compound	space group	theory	average nearest-neighbor distance at the 2-coordinate Au site [Å]
AuNCO	Pm	rev-vdW-DF2	2.104
RbKAuAs	P21/m	hybrid DFT (HSE06)	2.501